With rev-vdW-DF2, we obtain for adsorbed cyclo-CCCHCHCHCH on the (100) surface of iridium a shortest bond from adsorbate C to surface Ir of 2.03 Å and a longest C-C bond length within the adsorbate of 1.45 Å.